crystal  space group  functional  magnetic moment per atom [μB per atom]
tetragonal Co4 W1  No. 87  PBEsol  0.66